compound & case & method & iridium–chlorine distance for the bond that the reaction cleaves [Å] & Ir-Cl Mayer bond order (bond broken by the reaction) & silicon–chlorine distance for the bond that the reaction forms [Å] & Mayer bond order of the Si–Cl bond formed in the reaction \\
\hline
reactant complex (RC) for the abstraction IrCl3(g) + SiCl3(g) → IrCl2(g) + SiCl4(g) & quartet PES & ωB97X-D3(BJ) & 2.22 & 1.05 & 3.30 & 0.10 \\